Ti3ZnC2 MAX phase by r2SCAN meta-GGA → L* value 70, CIE 1976 a* coordinate 2, CIELAB b* (+ yellow, − blue) -8, colour coordinate C* (CIELAB) 9
monoclinic Ba2AgZn3 (space group #8) by r2SCAN meta-GGA → L* value 81, CIE 1976 a* coordinate -2, CIELAB b* (+ yellow, − blue) -2, colour coordinate C* (CIELAB) 3
Zr4BN (space group Imma) by r2SCAN meta-GGA → L* value 75, CIE 1976 a* coordinate 4, CIELAB b* (+ yellow, − blue) 10, colour coordinate C* (CIELAB) 11
orthorhombic NiPd2B (space group #51) by r2SCAN meta-GGA → L* value 82, CIE 1976 a* coordinate -2, CIELAB b* (+ yellow, − blue) 5, colour coordinate C* (CIELAB) 6
orthorhombic NbPtZn (space group #71) by r2SCAN meta-GGA → L* value 82, CIE 1976 a* coordinate 1, CIELAB b* (+ yellow, − blue) 3, colour coordinate C* (CIELAB) 3
tetragonal ordered Zr3In0.5Al0.5 (space group #123) by r2SCAN meta-GGA → L* value 80, CIE 1976 a* coordinate -2, CIELAB b* (+ yellow, − blue) 1, colour coordinate C* (CIELAB) 2
GdAs (space group Fm-3m) by r2SCAN+rVV10 → L* value 67, CIE 1976 a* coordinate 0.00, CIELAB b* (+ yellow, − blue) 2, colour coordinate C* (CIELAB) 2
monoclinic CuSe2 (copper diselenide) (space group #12) by r2SCAN meta-GGA → L* value 64, CIE 1976 a* coordinate 2, CIELAB b* (+ yellow, − blue) -1, colour coordinate C* (CIELAB) 2
tetragonal SrCaMg (space group #129) by r2SCAN meta-GGA → L* value 91, CIE 1976 a* coordinate -3, CIELAB b* (+ yellow, − blue) 7, colour coordinate C* (CIELAB) 7
tetragonal La5As4Br (space group #87) by r2SCAN+rVV10 → L* value 62, CIE 1976 a* coordinate -4, CIELAB b* (+ yellow, − blue) 2, colour coordinate C* (CIELAB) 5
tetragonal CoCu2Al3 (space group #123) by r2SCAN meta-GGA → L* value 81, CIE 1976 a* coordinate 2, CIELAB b* (+ yellow, − blue) 0.00, colour coordinate C* (CIELAB) 2
ScRuCuZn (space group Pmmm) by r2SCAN meta-GGA → L* value 80, CIE 1976 a* coordinate 1, CIELAB b* (+ yellow, − blue) 3, colour coordinate C* (CIELAB) 3
BaCa3Pd (space group Pm-3m) by r2SCAN meta-GGA → L* value 76, CIE 1976 a* coordinate 5, CIELAB b* (+ yellow, − blue) -1, colour coordinate C* (CIELAB) 5
tetragonal HfTi4Zn (space group #123) by r2SCAN meta-GGA → L* value 78, CIE 1976 a* coordinate 4, CIELAB b* (+ yellow, − blue) 5, colour coordinate C* (CIELAB) 6
Li4MnBr6F (space group F-43m) by r2SCAN+U+rVV10 → L* value 29, CIE 1976 a* coordinate 2, CIELAB b* (+ yellow, − blue) -10, colour coordinate C* (CIELAB) 10
orthorhombic Sr3Ga4 (space group #71) by r2SCAN meta-GGA → L* value 74, CIE 1976 a* coordinate 3, CIELAB b* (+ yellow, − blue) 4, colour coordinate C* (CIELAB) 5
rhombohedral Sr2Pt6SiB (space group #166) by r2SCAN meta-GGA → L* value 78, CIE 1976 a* coordinate 2, CIELAB b* (+ yellow, − blue) 0.00, colour coordinate C* (CIELAB) 2
Ru2GaB (space group Cmcm) by r2SCAN meta-GGA → L* value 77, CIE 1976 a* coordinate 2, CIELAB b* (+ yellow, − blue) 0.00, colour coordinate C* (CIELAB) 2
orthorhombic BaAg6Sn6 (space group #71) by r2SCAN meta-GGA → L* value 86, CIE 1976 a* coordinate -1, CIELAB b* (+ yellow, − blue) 1, colour coordinate C* (CIELAB) 1
rhombohedral La6CoRhPt2 (space group #146) by r2SCAN meta-GGA → L* value 77, CIE 1976 a* coordinate 0.00, CIELAB b* (+ yellow, − blue) 3, colour coordinate C* (CIELAB) 3
monoclinic ZrTaC (space group #12) by r2SCAN meta-GGA → L* value 74, CIE 1976 a* coordinate 0.00, CIELAB b* (+ yellow, − blue) 7, colour coordinate C* (CIELAB) 7
trigonal HfTaN (space group #156) by r2SCAN meta-GGA → L* value 76, CIE 1976 a* coordinate 0.00, CIELAB b* (+ yellow, − blue) 3, colour coordinate C* (CIELAB) 3
rhombohedral Ca2YAl9 (space group #166) by r2SCAN meta-GGA → L* value 85, CIE 1976 a* coordinate 1, CIELAB b* (+ yellow, − blue) 1, colour coordinate C* (CIELAB) 2
tetragonal CuAu3 (space group #139) by r2SCAN meta-GGA → L* value 82, CIE 1976 a* coordinate 4, CIELAB b* (+ yellow, − blue) 13, colour coordinate C* (CIELAB) 13